DFT results

chalcopyrite MgSiAs2 (under 1 GPa) was studied in r2SCAN, where its lowest optical phonon at the zone centre (negative if imaginary) equals 83.99 cm⁻¹, its mean electronic relative permittivity equals 8.646 and its long-wavelength refractive index (mean over directions) equals 2.940.
tetragonal Mg2YPt2 [I4/mmm] was studied in AM05, where its density of states within about 0.2 eV of the Fermi level equals 0.494 states/eV per atom.